When an N dangling bond plus added H (two Si back-bonds) near the Si<sub>3</sub>N<sub>4</sub>/Al<sub>0.25</sub>Ga<sub>0.75</sub>N polar-face interfaces (2.8 Å into the amorphous Si3N4 from interface 1, the metal face, (0001), of Al0.25Ga0.75N against Si3N4) is calculated with TASK (remark: one site in one model; shallow levels aren't counted; a lower structure may be missing; the carrier is trapped on other atoms nearby), the stable charge with the Fermi level at the VBM of Al0.25Ga0.75N is 1 e and the stable charge with the Fermi level at the CBM of Al0.25Ga0.75N is 0.00 e.